## zinc-blende Sn0.5Ge0.5
GGA-PBE results
remark: doubtful
DOS within ~0.2 eV of E_F: 0.061 states/eV per atom

## CoNi5Al6 (space group P2/m, no. 10), -2.4% isotropic strain within the (001) plane
MACE-MPA-0 (machine-learned potential) results
volume: 11.7 Å³/atom